First-principles data

Calculations on a Ga atom (neighbours O at 1.84, 1.90 and 1.91 Å; nearest metal Ga at 2.82 Å; 1.92 Å from the defect) with the most spin in its sphere at an O vacancy holding one H (charge 0; as H on metal; the missing O was bonded to 3 Ga; nearest metals Ga at 1.7 Å, Ga at 1.9 Å, Ga at 2.2 Å, Zn at 3.1 Å and Ga at 3.1 Å) in a-Ga-Zn-O (cation ratio Ga:Zn = 2:1) with HSE06 on r2SCAN geometries (remark: a learned potential made the glass; this form is never the stable one in HSE06) yield a s contribution to the local spin moment in the PAW sphere of 0.127 electrons, a p-electron spin moment of the atom within its PAW sphere of 0.107 electrons and a local d spin magnetization in the PAW sphere of 0.009 electrons. With rev-vdW-DF2, we obtain for the reaction Mo(HCl)(NH)Cl* → Mo(NH)Cl* + HCl* on Mo/N-terminated β-Mo2N(001) (remark: this method missed its lab check; only an estimate, as no saddle converged) an E$_a$ from the adsorbed reactant of 0.00 eV. Calculations on a 4-atom Sn cluster on Ru(0001), with a quarter layer of O in hcp hollows (2×2) (unreacted with the surface) with PBEsol (remark: the same calculation in r2SCAN+rVV10 missed its lab check) yield an energy of the heaped or upright form less the flat-lying form of 0.57 eV. Calculations on an O atom (bonded to 3 Hf at 1.95 to 2.23 Å; 0.1 Å into the amorphous SiO2 from the SiO2/HfO2 interface nearest the channel's lower face) in a stack of HfO2/SiO2 on Si0.75Ge0.25(001) strained to Si with HSE06 (remark: one small model of the interface; the alloy is an ordered stand-in) yield a q$_{IAO}$(O) in the ground state of -0.72 e. Calculations on H_i in the interfacial region of Si$_3$N$_4$ on Si(001) (1.5 Å into the amorphous Si3N4 from interface 1, bonded to 1 N at charge +1, bonded to 1 Si at charge -1, Fermi level at the VBM of Si, against H2 molecules) with r2SCAN (remark: one site in one model; not checked against measurements) yield a formation energy, charge state +1 of -0.06 eV and a formation energy, charge state -1 of 1.10 eV. Calculations on Hf_Nb at the 180° (11-20) DW in R3c-LiNbO$_3$ (Y wall, defect charge -1 e, site (0, 0, 0) of the paraelectric rhombohedral parent cell, A$_{wall}$ = 82 Å² per defect) with PBEsol on r2SCAN+rVV10 geometries (remark: not checked against measurements; uncorrected for its images' field, which can attract the wall) yield a defect–wall interaction energy, with attraction counted as positive of 0.073 eV and an absolute energy difference between the two domains of 0.002 eV. Calculations on the (C$_\text{N}$ + V$_\text{N}$) complex in TiN (at the global minimum of its migration energy profile) with RPBE (remark: a rival form or path lies close; not checked against measurements) yield an algebraically smallest eigenvalue of P$_{ij}$, the elastic dipole tensor (positive if the crystal expands) of 1.3 eV, a P$_2$, elastic dipole tensor eigenvalue with P$_1$ ≤ P$_2$ ≤ P$_3$ (positive for expansion) of 1.6 eV and a maximum eigenvalue of the elastic dipole tensor P$_{ij}$ (positive = expansive) of 1.6 eV. With PBEsol on r2SCAN+rVV10 geometries, we obtain for a free-standing (110) slab of polar orthorhombic (Pca21) HfO$_2$ with 5 cation layers (polar axis: c, adsorbates: none) (remark: not checked against measurements) an E$_{surf}$ (mean of both faces) of 1.80 J m-2, an E − E(bulk monoclinic P21/c) of 879.0 meV per cation, an E(parent bulk) − E(monoclinic P21/c bulk) of 60.0 meV per cation and a magnitude of the vacuum-level step across the film of 0.11 eV. Calculations on a regular Si-Si bond near the interface of SiO2 on Si0.75Ge0.25(001) strained to Si (1.6 Å into the Si0.75Ge0.25 from interface 1, total charge 0, reaction: Si-Si + HCl → Si-Cl + H-Si) with r2SCAN+rVV10 (remark: one path at one site in one model; more than one step, with one saddle converged; not checked against measurements) yield an activation barrier in the forward direction of 1.37 eV and a reverse barrier of 0.90 eV. Calculations on an isolated neutral Be–Zn atom pair (ΔE = E$_{pair}$ − ΣE_atom, lowest electronic state identified) with scalar-relativistic MP2 (remark: not checked against measurements; less sure, as one determinant describes the pair poorly) yield an interaction energy at a separation of 2.2 Å of 0.703 eV. With ωB97M-V//ωB97X-D3(BJ), we obtain for gaseous TeCl(SH) (name: chloro(sulfanyl)tellurium) a Te 5p AO contribution to the ionized MO (vertical ionization) of 81 %, a Cl 3p AO contribution to the ionized MO (vertical ionization) of 13 % and an RMS radius of the orbital vacated by vertical ionization of 1.8 Å. With ωB97X-D3(BJ), we obtain for gaseous ScH2(NH2) (name: amidodihydridoscandium) a ZPE of 0.925 eV, a lowest harmonic vibrational wavenumber of 222 cm⁻¹ and a highest ν$_{harm}$ of 3625 cm⁻¹. With r2SCAN+rVV10, we obtain for m-phase ZrO$_2$ (P21/c) containing silicon at 6.25% and titanium at 6.25% of all cations (0 GPa, Zr$_{28}$Si$_2$Ti$_2$O$_{64}$ quasirandom supercell, single configuration) (remark: not checked against measurements; the monoclinic phase is strongly distorted) a shortest axis of the pseudocubic unit cell of 5.099 Å, an intermediate axis length of the pseudocubic unit cell of 5.108 Å and a length of the longest pseudocubic cell edge of 5.338 Å. With scalar-relativistic r2SCAN, we obtain for an isolated neutral In–W atom pair (lowest electronic state found, classical scattering, repulsive part of the potential, In projectile on a stationary W target, lab-frame energy) (remark: not checked against measurements) a stopping cross section due to elastic nuclear collisions at 162 eV of 423 eV Å², a stopping cross section due to elastic nuclear collisions at 487 eV of 816 eV Å², a stopping cross section due to elastic nuclear collisions at 1625 eV of 1570 eV Å² and a stopping cross section due to elastic nuclear collisions at 4874 eV of 2660 eV Å². Calculations on SiClI adsorbed on Ni-terminated δ-Ni2Si(100) (axes b < a < c) with rev-vdW-DF2 (remark: an adsorbate has partly split) yield an adsorbate net charge from Bader charge analysis of 0.18 e, an adsorbate-induced work function change, one adsorbate per 1.05 nm² of 0.14 eV and a wavenumber of the stiffest harmonic adsorbate mode of 517 cm⁻¹. With r2SCAN, we obtain for Hf on Si's site paired with one Si vacancy in HfSi2 in Cmcm (remark: not checked against measurements) a migration volume ΔV$_m$ (∥ a) of 10.4 Å³, an effective attempt frequency ν* from the Vineyard formula, a direction of 0.56 THz and an absolute value of the saddle-point imaginary phonon frequency for diffusion along a of 3.7 THz.